Formula	Space group	Method	Remark	CuInF4–CuAlF4 mixing energy (Cmmm endmembers as reference) [meV atom⁻¹]
orthorhombic ordered CuAl0.5In0.5F4	Immm	GGA-PBE	doubtful: the cell and its end members may not have kept one structure	7.960